DFT results

crystal & space group & case & theory & calculated electronic band gap [eV] & expt. \\
\hline
Ga2TaSbO8 & Cmmm & at 6 GPa & HSE06 & 3.52 & - \\
C10H10Cl2ZnN6O2 & P-1 & - & LDA & 2.21 & - \\
LiBa2CuAs2 & P-6m2 & - & GW (G0W0@HSE06) & 1.04 & - \\
orthorhombic Pb$_{5}$S$_{3}$Se$_{2}$ & Immm & - & PBEsol & 0.17 & - \\
trigonal AgSnGaF$_{6}$ & P3 & biaxial ε$_{∥}$ = +1.5%, (0001) plane & optB86b-vdW & 3.67 & - \\
tetragonal Nd$_{2}$CuO$_{4}$ (neodymium cuprate) & I4/mmm & pressurized to 4.5 GPa & PBEsol & 0.00 & - \\
cubic LaCu$_{5}$ & F$\bar{4}$3m & in the unit cell of LaAg$_{5}$ & AM05 & 0.00 & unstrained LaCu5 (Haucke compound, P6/mmm): band gap 0 eV (a metal, no gap) \\
TaPtSe2Te2 & P-3m1 & - & HLE17 & 0.00 & - \\
triclinic C$_{4}$H$_{5}$IN$_{2}$O & P$\bar{1}$ & biaxial ε$_{∥}$ = -1.5%, (010) plane & LDA & 3.24 & - \\
trigonal CsYCdCl$_{6}$ & P312 & - & DD-PBE0 & 7.45 & - \\
orthorhombic Sr$_{2}$Au$_{3}$Ag$_{4}$ & Fmmm & in the unit cell of Sr$_{2}$Pd$_{3}$Ag$_{4}$ & HSE12 & 0.00 & - \\
orthorhombic Ni$_{2}$Pt$_{7}$ & Fmmm & - & HSE06 & 0.00 & - \\
K3Mg2F7 & I4/mmm & - & GW (G0W0@HSE06) & 11.46 & - \\
monoclinic Pb$_{3}$Se$_{4}$ & C2/m & in the unit cell of Sn$_{3}$Se$_{4}$ & HSE06 & 0.00 & - \\
trigonal NbWCo$_{10}$ & P312 & - & optPBE-vdW & 0.00 & - \\
Mg2AgF5 & Cmcm & +2% biaxial strain in the (001) plane & r2SCAN & 2.78 & - \\
orthorhombic Sn$_{2}$CSi$_{5}$ & Cmm2 & - & r2SCAN & 0.00 & - \\
tetragonal CrPt$_{4}$Ni$_{3}$ & I4/mmm & uniaxial [001] strain of -3.6%, laterally clamped & HISS & 0.00 & - \\
Rb4ZrTiBi4 & I222 & - & HSE06 & 0.64 & - \\
Sr5SSe4 & Immm & on the lattice of Ba5SSe4 & HSE06 & 3.22 & - \\
bilayer nickelate La326 & - & - & HSEsol & 0.00 & - \\
Zr3O & P6322 & +0.5% biaxial strain in the (0001) plane & TASK & 0.00 & - \\
monoclinic Sc$_{2}$Bi$_{2}$Sb$_{2}$Te$_{9}$ & Cm & pressurized to 2 GPa & r²SCAN+D3(BJ) & 0.57 & - \\
XeF4 & I4/m & +4.5% shear strain between [001] and [110] & HSE06+D3 & 5.31 & - \\